Pb2Sn2MgSe5 (space group No. 160) was studied in PET-OMat-S (machine-learned potential), where its ΔHf equals -0.62 eV/atom.
Within AM05, ZnN6 (space group No. 5) (-3% biaxial strain in the (001) plane) is found to have a hole eff. mass (directional harmonic avg.) of 1.862 m₀.
Within LAK, SrLa2Nb2O9 (space group I4/mmm) is found to have a hole eff. mass (directional harmonic avg.) of 2.425 m₀.
Mg5Pd4Pt (space group No. 123) (+1.12% shear strain between [100] and [001]) was studied in N12-SX, where its calculated bandgap energy equals 0.00 eV.
Within r2SCAN, K2Sb2SSe3 (space group No. 1) (at 6 GPa) is found to have a hole eff. mass (directional harmonic avg.) of 0.578 m₀.
Cu2MnSiS3Se (space group No. 8) (on the lattice of Cu2CdSiS3Se) was studied in PBEsol, where its arithmetic mean of the Voigt and Reuss shear moduli equals 28.59 GPa, its Young's modulus (Voigt–Reuss–Hill average) equals 75.09 GPa, its maximum local spin moment equals 4.077 μ_B, its VRH Poisson's ratio equals 0.313, its longitudinal sound velocity vl (polycrystalline) equals 5.065 km/s and its isotropic aggregate VS equals 2.642 km/s.
FeVP2O8F2 (space group No. 2) was studied in r2SCAN, where its calculated bandgap energy equals 1.21 eV.
CrCo2Se4 (space group No. 12) was studied in optB88-vdW, where its magnetic moment equals 0.54 Bohr magnetons per atom.
niobium diphosphide (NbP2) (space group No. 12) (-3% biaxial strain in the (010) plane) was studied in HSE06, where its calculated bandgap energy equals 0.00 eV.
Within PBEsol, CrPt2Zn (space group No. 123) is found to have a N(E) within ~0.4 eV of EF of 0.676 states/eV per atom and a maximum local spin moment of 2.129 μ_B.
ScCrO4 (space group No. 141) (started as Fddd) was studied in HSE06, where its magnetic moment equals 0.17 Bohr magnetons per atom.
Within LDA, Fe3Ni (space group No. 71) (at 2 GPa) is found to have a N(E) within ~0.2 eV of EF of 1.170 states/eV per atom, an average band velocity magnitude at EF of 2.443 10⁵ m/s, a near-EF spin polarization of -40.34 % and a maximum local spin moment of 2.499 μ_B.
Sr2HfTiO6 (space group No. 225) (at 10 GPa) was studied in TASK, where its electron effective mass equals 0.69 m₀.
BaMnAl6 (space group P4/mmm) was studied in LDA, where its N(E) within ~0.2 eV of EF equals 0.635 states/eV per atom, its near-EF spin polarization equals -39.67 %, its arithmetic mean of the Voigt and Reuss shear moduli equals 36.49 GPa, its Young's modulus (Voigt–Reuss–Hill average) equals 93.19 GPa, its C11 equals 116.6 GPa and its C12 equals 31.43 GPa.
HfNi4S4 (space group No. 121) (-0.5% biaxial strain in the (110) plane) was studied in r2SCAN, where its N(E) within ~0.2 eV of EF equals 0.830 states/eV per atom, its E_strained − E_unstrained equals 0.333 meV/atom and its mean in-plane stress σ∥ (positive = tensile) equals -0.666 GPa.
Within PBEsol, NbNi3Si2 (space group No. 12) is found to have a ΔHf of -0.61 eV/atom.
CeZnIn (space group P63/mmc) (+1.5% biaxial strain in the (11-20) plane) was studied in PBEsol, where its volume per atom equals 22.9 Å3/atom.
CO2 (space group R-3c) was studied in GAM, where its calculated bandgap energy equals 6.71 eV.
Within HSE06, TaMoCo8Al2 (space group No. 156) is found to have a N(E) within ~0.4 eV of EF of 0.359 states/eV per atom, a near-EF spin polarization of 2.24 % and a maximum local spin moment of 2.125 μ_B.
CrAl4 (space group No. 87) was studied in PBEsol+SOC, where its magnetic moment equals 0.09 Bohr magnetons per atom.
Au2Ag2Sn3 (space group No. 38) was studied in HSE03, where its calculated bandgap energy equals 0.00 eV.
Within PET-OMat-S (machine-learned potential), La2S2Te (space group No. 164) is found to have a bulk modulus B of 53 GPa.
Within PBEsol, TaW2C2 (space group P63/mmc) is found to have a N(E) within ~0.2 eV of EF of 0.521 states/eV per atom.
Within DD-r²SCANH, CTe2 (space group Pnma) is found to have a calculated Eg^dir of 2.249 eV.
magnesium metagermanate ilmenite (-1% uniaxial strain along [0001]) was studied in HSE06, where its electron effective mass equals 0.35 m₀.
Sc2InO (space group No. 166) was studied in PBEsol, where its ΔHf equals -1.79 eV/atom.
Within PBEsol, LaCoSb (space group No. 109) is found to have a ΔHf of -0.63 eV/atom.
Within r2SCAN, InAl4BP6 (space group Cm) is found to have a strong-absorption edge at α = 10 × 10⁴ cm⁻¹ of 3.332 eV, a reflectance (589 nm) of 27.75 %, a refractive index at 589 nm of 3.226, an absorption index k at 589 nm of 0.044, a refractive index at 193 nm of 1.632 and an absorption index k at 193 nm of 2.940.
Within r2SCAN, In2Al3As3P2 (space group No. 44) is found to have a mass density of 4.145 g cm⁻³, a mean nearest-neighbor separation of 2.470 Å, a unit-cell edge length a of 4.070 Å, a b of 4.070 Å, a cell length c of 28.88 Å and an average distance from the P site to its 4 nearest neighbors of 2.477 Å.
Within r²SCAN-L, Ti7Ru (space group No. 139) is found to have a volume per atom of 16.4 Å3/atom.
BaSrAg2O8 (space group No. 1) (on the lattice of BaSrCu2O8) was studied in PBEsol (remark: doubtful), where its electron effective mass equals 2.28 m₀.
Sc2TiN3 (space group No. 65) was studied in r²SCAN+D3(BJ), where its ΔHf equals -2.18 eV/atom.